DFT results

[PBEsol] BN (space group #216), (1 1 0) slab, 5.1-Å-thick slab: ionization energy = 6.48 eV